Task: estimate the fully quasi-harmonic phonons in HSE06+D3 (with r2SCAN's k-mesh correction) result for Al1 Ga1 Te2 (No. 187).
Answer: full-QHA orientation-averaged linear expansion coefficient αL at 300 K with the HSE06 hybrid functional 8.7 ppm/K

Q: What does fully quasi-harmonic phonons in HSE06 (with r2SCAN's k-mesh correction) give for As1 B2 P1 (No. 115)?
A: The full-QHA orientation-averaged linear expansion coefficient αL at 300 K with the HSE06 hybrid functional is 3.3 ppm/K.

When GaP0.5As0.5 (alloy, F-43m) is measured, the linear thermal expansion coefficient is 5.91 10⁻⁶/K (lattice constant measurements).
Task: estimate the fully quasi-harmonic phonons in HSE06 (with r2SCAN's k-mesh correction) result for CuAu-ordered Ga₂AsP.
Answer: full-QHA orientation-averaged linear expansion coefficient αL at 300 K with the HSE06 hybrid functional 5.6 ppm/K

Q: What does fully quasi-harmonic phonons in HSE06 (with r2SCAN's k-mesh correction) give for Al1 Ga1 Sb2 (No. 160)?
A: The full-QHA orientation-averaged linear expansion coefficient αL at 300 K with the HSE06 hybrid functional is 5.6 ppm/K.